DFT results

## L12 LaPb$_3$, (111) surface, 11.5-Å-thick slab
revPBE results
remark: doubtful
electronic DOS in a window of about ±0.2 eV centered on the Fermi energy: 0.798 states/eV per atom

## HfSe$_5$TeZr$_2$ (Cm), two-dimensional crystal, N = 2 layers
PBE+D3(BJ) results
remark: doubtful: the average over energy may be far from the value at the Fermi level itself, and can even change the other way
electronic DOS in a window of about ±0.2 eV centered on the Fermi energy: 0.131 states/eV per atom

## Nb-W compound NbW$_2$ (Fmmm), (010) surface, 4.6-Å-thick slab
PBE results
electronic DOS in a window of about ±0.2 eV centered on the Fermi energy: 1.096 states/eV per atom

## Ta-W compound TaW (Cmme), (010) surface, 9.2-Å-thick slab
LDA results
electronic DOS in a window of about ±0.2 eV centered on the Fermi energy: 0.804 states/eV per atom

## ScNbGa$_2$Sb$_2$ (scandium niobium gallium antimonide) (Amm2), (010) surface, 3.9-Å-thick slab
PBEsol results
remark: doubtful
electronic DOS in a window of about ±0.2 eV centered on the Fermi energy: 1.033 states/eV per atom

## PdAu (R-3m), (10-10) surface, 4.1 Å film
revPBE results
electronic DOS in a window of about ±0.2 eV centered on the Fermi energy: 0.940 states/eV per atom

## CsCl-type BeNi, (110) surface, 3.7-Å-thick slab
r²SCAN+rVV10 results
electronic DOS in a window of about ±0.2 eV centered on the Fermi energy: 0.379 states/eV per atom

## alpha-diplatinum silicide, (100) surface, 9.9-Å-thick slab
PBE results
electronic DOS in a window of about ±0.2 eV centered on the Fermi energy: 0.448 states/eV per atom

## YCu (Pm-3m), (110) surface, 9.8 Å film
PBE results
electronic DOS in a window of about ±0.2 eV centered on the Fermi energy: 0.854 states/eV per atom

## GeSi4C (P3m1), (11-20) surface, 5.5 Å film
PBEsol results
electronic DOS in a window of about ±0.2 eV centered on the Fermi energy: 0.303 states/eV per atom

## PtS$_2$Te$_2$Zr (Pm), two-dimensional crystal, layer count 1
LDA results
electronic DOS in a window of about ±0.2 eV centered on the Fermi energy: 0.344 states/eV per atom

## Rh-Ni-Al compound RhNiAl$_2$ (P4/mmm)
r²SCAN+rVV10 results
electronic DOS in a window of about ±0.2 eV centered on the Fermi energy: 0.405 states/eV per atom
mean Fermi speed: 4.715 10⁵ m/s